V_O with added H near the a-Al$_2$O$_3$/a-InGaZn$_4$O$_7$ interface, 1.0 angstroms inside the InGaZn$_4$O$_7$ (amorphous) from interface 1 | HSE (remark: one site in one model; a lower structure may be missing; the passivant doesn't stay bonded at the defect; includes a wider rearrangement of the stack; its depth differs with its charge; not checked against measurements) | binding energy (positive if bound) relative to interstitial H 6.9 Å into the amorphous InGaZn$_4$O$_7$, Fermi level at the VBM of amorphous InGaZn$_4$O$_7$ -0.69 eV | E$_B$, positive when bound, relative to interstitial H 6.9 Å deep in amorphous InGaZn$_4$O$_7$, E$_F$ at the centre of the amorphous InGaZn$_4$O$_7$ gap -0.69 eV